Simulation summary

Compound & Space group & Method & Result & measured \\
\hline
InTi$_{2}$N & R-3m, No. 166 & r2SCAN & single-crystal elastic constant C11 253 GPa; single-crystal elastic constant C12 51.1 GPa; single-crystal elastic constant C13 109 GPa; single-crystal elastic constant C33 258 GPa; single-crystal elastic constant C44 79.6 GPa; single-crystal elastic constant C14 23.2 GPa & - \\
cristobalite-type BPO$_{4}$ & - & r2SCAN & single-crystal elastic constant C11 159 GPa; single-crystal elastic constant C12 -38.8 GPa; single-crystal elastic constant C13 50.9 GPa; single-crystal elastic constant C33 178 GPa; single-crystal elastic constant C44 71.2 GPa; single-crystal elastic constant C66 61.3 GPa & - \\
NbMnO$_{4}$ & Pm, No. 6 & r2SCAN+U & single-crystal elastic constant C46 13.0 GPa & - \\
InGa2Te3 & C2/m & r2SCAN+rVV10 & single-crystal elastic constant C44 11.5 GPa; single-crystal elastic constant C55 10.0 GPa; single-crystal elastic constant C66 18.4 GPa; single-crystal elastic constant C15 5.3 GPa; single-crystal elastic constant C25 5.2 GPa; single-crystal elastic constant C35 7.6 GPa & - \\
Ag$_{5}$PO$_{4}$Te & P4/nmm, No. 129 & r2SCAN & single-crystal elastic constant C11 80.1 GPa; single-crystal elastic constant C12 61.8 GPa; single-crystal elastic constant C13 57.8 GPa; single-crystal elastic constant C33 84.6 GPa; single-crystal elastic constant C44 27.6 GPa; single-crystal elastic constant C66 29.1 GPa & - \\
RhZnSr$_{2}$O$_{6}$ & I4/m, No. 87 & r2SCAN & single-crystal elastic constant C16 -0.3 GPa & - \\
GaSc$_{6}$S$_{5}$ & C2/m, No. 12 & r2SCAN & single-crystal elastic constant C11 176 GPa; single-crystal elastic constant C12 48.7 GPa; single-crystal elastic constant C13 63.3 GPa; single-crystal elastic constant C22 176 GPa; single-crystal elastic constant C23 63.8 GPa; single-crystal elastic constant C33 160 GPa & - \\
VOTe & Pmmn & r2SCAN+rVV10 & single-crystal elastic constant C11 166 GPa; single-crystal elastic constant C12 93.2 GPa; single-crystal elastic constant C13 13.7 GPa; single-crystal elastic constant C22 176 GPa; single-crystal elastic constant C23 13.2 GPa; single-crystal elastic constant C33 44.5 GPa & - \\
VNbSe$_{4}$ & P2/m, No. 10 & r2SCAN+rVV10 & single-crystal elastic constant C44 8.4 GPa; single-crystal elastic constant C55 6.6 GPa; single-crystal elastic constant C66 45.6 GPa; single-crystal elastic constant C15 1.1 GPa; single-crystal elastic constant C25 1.2 GPa; single-crystal elastic constant C35 0.5 GPa & - \\
Ga$_{2}$LiKCs$_{4}$F$_{12}$ & R-3m, No. 166 & r2SCAN & single-crystal elastic constant C11 57.4 GPa; single-crystal elastic constant C12 24.3 GPa; single-crystal elastic constant C13 23.6 GPa; single-crystal elastic constant C33 66.4 GPa; single-crystal elastic constant C44 14.9 GPa; single-crystal elastic constant C14 -1.0 GPa & - \\
Cu2VO3(PO4) & Cm & r2SCAN & single-crystal elastic constant C44 75.5 GPa; single-crystal elastic constant C55 47.9 GPa; single-crystal elastic constant C66 17.8 GPa; single-crystal elastic constant C15 12.2 GPa; single-crystal elastic constant C25 25.8 GPa; single-crystal elastic constant C35 46.0 GPa & - \\
SnMnZnCuSe$_{4}$ & I-4, No. 82 & r2SCAN+rVV10 & single-crystal elastic constant C11 69.2 GPa; single-crystal elastic constant C12 49.5 GPa; single-crystal elastic constant C13 49.8 GPa; single-crystal elastic constant C33 70.8 GPa; single-crystal elastic constant C44 13.6 GPa; single-crystal elastic constant C66 11.7 GPa & - \\
BaIrZn2 & Cmcm & r2SCAN & single-crystal elastic constant C11 114 GPa; single-crystal elastic constant C12 29.4 GPa; single-crystal elastic constant C13 50.5 GPa; single-crystal elastic constant C22 87.7 GPa; single-crystal elastic constant C23 37.8 GPa; single-crystal elastic constant C33 62.4 GPa & - \\
clinopyroxene InNaGe$_{2}$O$_{6}$ & - & r2SCAN & single-crystal elastic constant C44 42.6 GPa; single-crystal elastic constant C55 29.1 GPa; single-crystal elastic constant C66 54.7 GPa; single-crystal elastic constant C15 15.9 GPa; single-crystal elastic constant C25 11.4 GPa; single-crystal elastic constant C35 17.5 GPa & - \\
Al$_{2}$GaPdSc$_{3}$Ge$_{2}$ & Amm2, No. 38 & r2SCAN & single-crystal elastic constant C11 193 GPa; single-crystal elastic constant C12 70.7 GPa; single-crystal elastic constant C13 71.7 GPa; single-crystal elastic constant C22 183 GPa; single-crystal elastic constant C23 64.9 GPa; single-crystal elastic constant C33 173 GPa & - \\
NaCl & - & r2SCAN & single-crystal elastic constant C11 59.3 GPa; single-crystal elastic constant C12 11.6 GPa; single-crystal elastic constant C44 13.7 GPa & C11 49.11 GPa (halite, single crystal, 298 K), C12 12.4 GPa (single crystal, 298 K, adiabatic), C44 12.6 GPa (rock-salt, single crystal, 293 K) \\
Hg$_{2}$CuBSe$_{4}$ & I-4, No. 82 & r2SCAN & single-crystal elastic constant C16 -0.4 GPa & - \\
InAuAg$_{2}$Ba & Imm2, No. 44 & r2SCAN & single-crystal elastic constant C11 68.8 GPa; single-crystal elastic constant C12 42.5 GPa; single-crystal elastic constant C13 53.7 GPa; single-crystal elastic constant C22 71.5 GPa; single-crystal elastic constant C23 52.0 GPa; single-crystal elastic constant C33 81.9 GPa & - \\
alpha-BeSO$_{4}$ & - & r2SCAN & single-crystal elastic constant C16 -3.5 GPa & - \\
In$_{2}$Ag$_{2}$GeO$_{6}$ & C2/m, No. 12 & r2SCAN & single-crystal elastic constant C46 1.4 GPa & - \\
SnCaSr$_{2}$Te$_{4}$ & P2/m, No. 10 & r2SCAN+rVV10 & single-crystal elastic constant C11 70.3 GPa; single-crystal elastic constant C12 19.8 GPa; single-crystal elastic constant C13 29.9 GPa; single-crystal elastic constant C22 69.5 GPa; single-crystal elastic constant C23 29.0 GPa; single-crystal elastic constant C33 61.6 GPa & - \\
NiZr$_{2}$GeSi & C2/m, No. 12 & r2SCAN & single-crystal elastic constant C11 223 GPa; single-crystal elastic constant C12 136 GPa; single-crystal elastic constant C13 126 GPa; single-crystal elastic constant C22 244 GPa; single-crystal elastic constant C23 91.2 GPa; single-crystal elastic constant C33 243 GPa & - \\
RbAuI3 & C2/m & r2SCAN+rVV10 & single-crystal elastic constant C44 6.6 GPa; single-crystal elastic constant C55 9.2 GPa; single-crystal elastic constant C66 5.0 GPa; single-crystal elastic constant C15 2.7 GPa; single-crystal elastic constant C25 -6.2 GPa; single-crystal elastic constant C35 -0.2 GPa & - \\
C$_{4}$H$_{8}$N$_{2}$O$_{6}$U & C2/c, No. 15 & r2SCAN+rVV10 & single-crystal elastic constant C11 58.4 GPa; single-crystal elastic constant C12 15.5 GPa; single-crystal elastic constant C13 12.4 GPa; single-crystal elastic constant C22 18.2 GPa; single-crystal elastic constant C23 22.1 GPa; single-crystal elastic constant C33 66.4 GPa & - \\